DFT results

According to GGA-PBEsol, the band of the bend of OH bonded to Hf (one mode per cell) at the reacting site before the step O-H* + WF6 → O-WF5* + HF on hydroxylated m-HfO2(-111) with 2.3 terminal and 2.3 bridging OH groups per nm² (1.3 nm² surface cell) (remark: such values missed their lab check in r2SCAN+rVV10) has a harmonic wavenumber of 689 cm-1.
According to RPBE//rev-vdW-DF2, the reaction Co(acac)3(g) + 2 SiH3N(CH3)2(g) → CoSi2(s) + 2 HN(CH3)2(g) + 2 CH3CCH(g) + 3 CH2CO(g) + 3 CO(g) + 11/2 H2(g) (acac: acetylacetonate) (remark: this method missed its lab check, putting depositions too far uphill) has an electronic reaction energy of 9.67 eV, a reaction free energy with each gas at 1 bar (200 °C) of -0.67 eV, a reaction free energy with each gas at 1 bar (300 °C) of -2.53 eV and a reaction free energy with each gas at 1 bar (400 °C) of -4.39 eV.
At the r²SCAN level, B substituting for Si at the coincidence interface of Si-terminated CoSi2(111) with β-Si3N4(0001) (one solute atom per 0.49 nm², matched at 4:1 surface cells, rotated by 0°, Si3N4 strained by -1.2% and -1.2%) (remark: this method missed its lab check; an idealized interface, with no sites tried inside the Si3N4; the fracture surfaces are metastable) shows a Rice-Wang change in the work of separation per solute atom (negative if embrittling) (solute on the CoSi2 fracture surface) of 0.43 eV and a change in the work of separation per area (solute on the CoSi2 fracture surface) of 0.14 J/m².
At the ωB97M-V/C-PCM//B3LYP-D4 level, the aqueous cleavage of the Si-H bond of Si(OH)-H on an edge of a ten-atom cage cut from silicon and capped with H, as on a (100) face (a cluster model of silicon) by HF (1 M etchant, 3 more waters treated explicitly, associative channel) (remark: this method missed its lab check) shows a Gibbs energy barrier at 25 °C (largest rise from the reactants or any minimum reached first) of 72.4 kJ/mol and a log10 of the Eyring rate per bond in s⁻¹ (25 °C, 1 mol/L of etchant) of 0.1.
At the r²SCAN level, a defect pair of interstitial hydrogen and a vacancy on the aluminum sublattice (H_i–V_Al) in α-aluminum(III) oxide (charge -2, atom: Al with 6 O at 1.84 to 1.98 Å, 2.5 Å from the defect) shows a Bader charge of Al (ground state) of 2.51 e and a change in the Bader charge of Al (from the perfect crystal) of 0.00 e.
At the optB88-vdW//rev-vdW-DF2 level, Ir(111) with adsorbed Ir(C2H4)(CO)3 (remark: the same calculation in rev-vdW-DF2 missed its lab check; a ligand is bound by another atom than usual; some starts fell apart, so it may be short-lived) shows a formation energy (against Ir(s), CH4(g), H2O(g) and H2(g)) of 4.49 eV.
According to LAK on r2SCAN geometries, an O atom (bonded to 2 In, 1 Ga and 1 Zn; 3.09 Å from the defect) at an O vacancy holding one H (charge +1; as H on metal; the missing O was bonded to 2 In and 1 Ga; nearest metals Ga at 1.8 Å, In at 2.3 Å, In at 2.7 Å, Zn at 3.2 Å and In at 3.5 Å) in InGaZnO4 in a low-density amorphous state at 4.75 g/cm³ (remark: such values missed their lab check; a learned potential made the glass) has a quadrupole coupling C_Q of ¹⁷O of -1.90 MHz.
At the ωB97M-V without VV10//ωB97X-D3(BJ) level, gaseous Hf(NCO)4 (name: tetrakis(isocyanato)hafnium) shows a dipole moment of 0.02 D.
According to r2SCAN+rVV10, the reaction Ru(cymene)(chd) → Ru(chd)* + cymene* (Ru(cymene)(chd) = (1,3-cyclohexadiene)(p-cymene)ruthenium) on bare C54-TiSi2(001) (1.57 nm² cell) (remark: other bonds change too; the saddle covers only part of the step; the saddle may be that of another motion; the slab has a lower form) has a Bader charge of the reacting Ti atom at the transition state of 1.33 e, a Bader charge of the reacting Si atom at the transition state of -0.11 e and a Bader charge of the reacting Ru atom at the transition state of -0.23 e.
At the r²SCAN level, an additional F atom in a-Ta4N5 (averaged over cells, excluding ZPE) (remark: not checked against measurements; a most stable site has a host atom moved to another place, and a lower one may have been missed; an unconverged hop may be higher; for H in metallic glasses such barriers are mostly above the measured ones; a learned potential made the glass) shows an activation energy of diffusion of 3.09 eV.
At the scalar-relativistic r2SCAN level, an isolated pair of neutral Be and Rb atoms (lowest electronic state found, the interaction energy over the bare nuclei's repulsion) (remark: not checked against measurements) shows a screening function (2.4 Å apart) of 0.000882, a screening function (2.6 Å apart) of 0.000481, a screening function (2.8 Å apart) of 0.000107 and a screening function (3 Å apart) of -0.000224.
At the RPBE + Boltzmann transport with electron-phonon scattering level, L12 LuPt3 (Pm-3m) (remark: the same calculation in r2SCAN missed its lab check) shows a phonon-limited resistivity at 295 K of 17.3 μΩ cm and an electron mean free path at 295 K, as ρλ over the phonon-limited resistivity of 6.15 nm.
At the LDA level, Hf0.5Zr0.5O2 (Pca2₁) doped with C at 3.12% of the cation sublattice (no applied stress, one quasirandom Zr16Hf15CO64 supercell, single-domain homogeneous reversal, Pbcm-mediated, O crossing from one side of the cation planes to the other) (remark: not checked against measurements) shows an energy of the reversed state relative to the start, with the dopants left in place of -0.1 meV per formula unit and a spontaneous polarization (half the charge switched along c) of 69.4 μC/cm².
According to rev-vdW-DF2, solid C15H30N3S6Sb (SMILES CCN(CC)C(=S)[S][Sb]([S]C(=S)N(CC)CC)[S]C(=S)N(CC)CC) (molecular crystal, space group P21/c, 4 formula units per primitive cell, an ordered model of a disordered crystal) has a mean Sb-S bond length of 2.661 Å, a shortest intermolecular Sb-S contact of 3.20 Å, a shortest intermolecular Sb-Sb contact of 4.10 Å and a shortest intermolecular Sb-C contact of 3.53 Å.
According to DD-PBE0 + transition-state theory with r2SCAN prefactors, missing oxygen atom in amorphous In-Ga oxide with an In-to-Ga atomic ratio of 2:1 (independent structural model 5 with 180 atoms) (remark: a learned potential made the glass; not checked against measurements; corrected for the glass's own relaxation) has a log10 of the defect's diffusivity in cm²/s (charge +2, at 100 °C) of -16.8, a log10 of the defect's diffusivity in cm²/s (charge +2, at 200 °C) of -13.7, a log10 of the defect's diffusivity in cm²/s (charge +2, at 300 °C) of -11.7 and a log10 of the defect's diffusivity in cm²/s (charge +2, at 400 °C) of -10.3.
According to optB88-vdW//rev-vdW-DF2, the reaction Co(CO)3(NO)(g) + Al(CH3)3(g) → CoAl(s) + HCN(g) + 4 CO(g) + 2 H2(g) + CH4(g) (remark: this method missed its lab check, putting depositions too far uphill) has an electronic reaction energy of 2.34 eV, a reaction free energy with each gas at 1 bar (200 °C) of -1.72 eV, a reaction free energy with each gas at 1 bar (300 °C) of -2.45 eV and a reaction free energy with each gas at 1 bar (400 °C) of -3.17 eV.